DFT results

a single Y adatom on bare InP(110) by r2SCAN+rVV10 (remark: a lower site may have been missed; the adatom is metastable, as it's lower once it enters or rearranges the surface; it lies within the top layers, so is no ordinary adatom) -> distance to the nearest P atom (at its lowest site) 2.67 Å, height above the clean surface's outermost atom (at its lowest site) 0.19 Å, Bader charge (at its lowest site) 1.73 e, magnitude of its Hirshfeld spin moment (at its lowest site) 0.03 μB